First-principles data

GGA-PBEsol gives the PdAg2F4 (010) surface (P2_1/c) (d_slab = 4.4 Å) a mean distance to the nearest neighbour of 2.031 Å, a distance between the film's outermost nuclei of 2.798 Å and a shortest distance between two atoms of 1.949 Å. HSE gives the Al4GaP4As (100) surface (Imm2) (d_slab = 7.8 Å) a mean distance to the nearest neighbour of 2.340 Å, a distance between the film's outermost nuclei of 6.520 Å and a shortest distance between two atoms of 2.317 Å. GGA-PBEsol gives a thin (100)-oriented layer of Ir2HfSc (approximately 9 Å thick, {110} in cubic notation, with rhodium replacing the outermost iridium) a mean distance to the nearest neighbour of 2.718 Å, a height between the outermost atoms of 6.959 Å and a distance from a replaced site to the nearest atom of the rest of the film of 2.629 Å. HSE predicts that the Ba4P2O (110) surface (Cmce) (d_slab = 13.0 Å) has a mean distance to the nearest neighbour of 2.810 Å, a distance between the film's outermost nuclei of 12.42 Å and a shortest distance between two atoms of 2.513 Å. r²SCAN gives the In3Au2PtY3 (10-10) surface (P-62m) (d_slab = 19.9 Å) a mean distance to the nearest neighbour of 2.878 Å, a distance between the film's outermost nuclei of 18.39 Å and a shortest distance between two atoms of 2.760 Å. r²SCAN gives the (11-20) surface of PtPdNi2 (R-3m) (4.0 Å film) a mean distance to the nearest neighbour of 2.436 Å, a distance between the film's outermost nuclei of 2.737 Å and a shortest distance between two atoms of 2.200 Å. GGA-PBEsol gives the (110) surface of cotunnite (PbCl2) (Pnma) (3.6 Å film) a mean distance to the nearest neighbour of 2.614 Å, a distance between the film's outermost nuclei of 3.266 Å and a shortest distance between two atoms of 2.548 Å. r²SCAN gives the Zn3CdS4 (010) surface (Pmn2_1) (d_slab = 13.4 Å) a mean distance to the nearest neighbour of 2.314 Å, a distance between the film's outermost nuclei of 12.83 Å and a shortest distance between two atoms of 2.173 Å. r²SCAN gives the Cu3Ni2Pt (0001) surface (R-3m) (d_slab = 6.3 Å) a mean distance to the nearest neighbour of 2.526 Å, a distance between the film's outermost nuclei of 4.114 Å and a shortest distance between two atoms of 2.524 Å. r²SCAN gives the Ir4Mg (110) surface (I4/m) (d_slab = 4.3 Å) a mean distance to the nearest neighbour of 2.512 Å, a distance between the film's outermost nuclei of 2.480 Å and a shortest distance between two atoms of 2.480 Å. r²SCAN gives the Al5NiSc3 (10-10) surface (P-62m) (d_slab = 5.8 Å) a mean distance to the nearest neighbour of 2.589 Å, a distance between the film's outermost nuclei of 4.390 Å and a shortest distance between two atoms of 2.515 Å. r²SCAN gives the (110) surface of IrPdCuGa (F-43m) (8.4 Å film) a mean distance to the nearest neighbour of 2.545 Å, a distance between the film's outermost nuclei of 6.529 Å and a shortest distance between two atoms of 2.508 Å. r²SCAN gives the (110) surface of Mg2NiCu (Fm-3m) (6.5 Å film) a mean distance to the nearest neighbour of 2.580 Å, a distance between the film's outermost nuclei of 4.529 Å and a shortest distance between two atoms of 2.490 Å. r²SCAN predicts that the (100) surface of VNbO4 (P-421m) (4.7 Å film) has a mean distance to the nearest neighbour of 1.863 Å, a distance between the film's outermost nuclei of 4.430 Å and a shortest distance between two atoms of 1.822 Å. GGA-PBEsol gives the GaInSSe (100) surface (P2/m) (d_slab = 14.2 Å) a mean distance to the nearest neighbour of 2.445 Å, a distance between the film's outermost nuclei of 12.35 Å and a shortest distance between two atoms of 2.292 Å. r²SCAN gives the (10-10) surface of Ba2Al (P-62m) (15.2 Å film) a mean distance to the nearest neighbour of 3.461 Å, a distance between the film's outermost nuclei of 13.34 Å and a shortest distance between two atoms of 3.364 Å. HSE06+D3 gives a sheet of HfSn2PtSe8 (Cm) (2 layers) a mean distance to the nearest neighbour of 2.598 Å, a height between the outermost atoms of 9.615 Å and a mean spacing of the layers of 6.372 Å. r²SCAN predicts that a (001) slab of vanadium (V) (Pm-3n) (d_slab = 8.9 Å) has a mean distance to the nearest neighbour of 2.412 Å, a distance between the film's outermost nuclei of 7.368 Å and a shortest distance between two atoms of 2.234 Å. r²SCAN predicts that the (100) surface of TiIr2 (Cmmm) (5.8 Å film) has a mean distance to the nearest neighbour of 2.643 Å, a distance between the film's outermost nuclei of 3.861 Å and a shortest distance between two atoms of 2.605 Å. r²SCAN gives the CoHfGe (001) surface (Pnma) (d_slab = 14.2 Å) a mean distance to the nearest neighbour of 2.477 Å, a distance between the film's outermost nuclei of 12.95 Å and a shortest distance between two atoms of 2.318 Å. r²SCAN gives the Al4RuSc5 (110) surface (P4/mmm) (d_slab = 7.0 Å) a mean distance to the nearest neighbour of 2.851 Å, a distance between the film's outermost nuclei of 5.053 Å and a shortest distance between two atoms of 2.645 Å. r²SCAN gives the (11-20) surface of CaNiO3 (R-3c) (5.3 Å film) a mean distance to the nearest neighbour of 1.897 Å, a distance between the film's outermost nuclei of 4.582 Å and a shortest distance between two atoms of 1.744 Å. HSE gives the NiFr2Cl6 (110) surface (Fm-3m) (d_slab = 14.5 Å) a mean distance to the nearest neighbour of 2.541 Å, a distance between the film's outermost nuclei of 14.13 Å and a shortest distance between two atoms of 2.207 Å. HSE predicts that the (100) surface of Cs2RuO2Cl4 (I4/mmm) (7.2 Å film) has a mean distance to the nearest neighbour of 2.342 Å, a distance between the film's outermost nuclei of 6.632 Å and a shortest distance between two atoms of 1.690 Å. HSE06+D3 gives a 2D sheet of Sn2SSe3 (Pmn2_1) (2-layer slab) a mean distance to the nearest neighbour of 2.635 Å, a height between the outermost atoms of 9.548 Å and a mean spacing of the layers of 6.384 Å. r²SCAN predicts that the Pb4SSe3 (010) surface (C2/m) (d_slab = 8.6 Å) has a mean distance to the nearest neighbour of 2.812 Å, a distance between the film's outermost nuclei of 6.546 Å and a shortest distance between two atoms of 2.736 Å. HSE predicts that the (100) surface of Zn5SeTe4 (I-4m2) (6.4 Å film) has a mean distance to the nearest neighbour of 2.559 Å, a distance between the film's outermost nuclei of 4.691 Å and a shortest distance between two atoms of 2.427 Å. r²SCAN predicts that the TaTi4N4 (100) surface (I4/m) (d_slab = 10.0 Å) has a mean distance to the nearest neighbour of 2.019 Å, a distance between the film's outermost nuclei of 9.345 Å and a shortest distance between two atoms of 1.929 Å. GGA-PBEsol gives the CoMn3 (110) surface (P4/mmm) (d_slab = 3.9 Å) (remark: doubtful) a mean distance to the nearest neighbour of 2.391 Å, a distance between the film's outermost nuclei of 2.103 Å and a shortest distance between two atoms of 2.373 Å. r²SCAN predicts that the C40 titanium disilicide (0001) surface (d_slab = 8.7 Å) has a mean distance to the nearest neighbour of 2.553 Å, a distance between the film's outermost nuclei of 6.621 Å and a shortest distance between two atoms of 2.538 Å. GGA-PBEsol predicts that a thin (11-20)-oriented layer of vanadium aluminum carbide (V2AlC) (thickness ≈ 7 Å, indices referred to the ordered cell, Si substituted for the outermost Al) has a mean distance to the nearest neighbour of 2.099 Å, a height between the outermost atoms of 5.832 Å and a distance from a replaced site to the nearest atom of the rest of the film of 2.480 Å. r²SCAN gives the (110) surface of Rb5Cl4I (I4/mmm) (10.1 Å film) a mean distance to the nearest neighbour of 3.296 Å, a distance between the film's outermost nuclei of 7.639 Å and a shortest distance between two atoms of 3.251 Å.